FeGaO3 [Cm, no. 8]
functional: r2SCAN
μ₀M (noncollinearity allowed): 0.00 T
energy of the FM state above the lowest magnetic order (collinear or noncollinear): 260 meV per magnetic atom

BiBrHgO2 [C2/c, no. 15]
functional: HSE06
theoretical band gap: 2.81 eV